{"compound": "Cu3Sn", "space_group": "P6_3/mmc", "system": "(0001) plane strained biaxially by -1%", "method": "GGA-PBEsol", "theoretical bandgap energy [eV]": 0.00, "experimental value": "unstrained Cu3Sn (phase not stated): band gap 0 eV (a metal, no gap)"}
{"compound": "SnPbGe2Te6", "space_group": "P312", "system": "(0001) plane strained biaxially by -1%", "method": "LDA", "N(E) within ~0.2 eV of E_F [states/eV per atom]": 0.363, "strain-induced change in total energy [meV per atom]": 1.246, "average in-plane stress (tensile positive) [GPa]": -0.708}
{"compound": "NbV3C4", "space_group": "Pm-3m", "method": "RPA@r2SCAN", "remark": "doubtful: it includes the strain energy of another functional's geometry", "formation enthalpy [eV atom⁻¹]": -0.46}
{"compound": "Ca2SiSe4", "space_group": "Ama2", "method": "GGA-PBEsol", "volume [A^3/atom]": 25.1}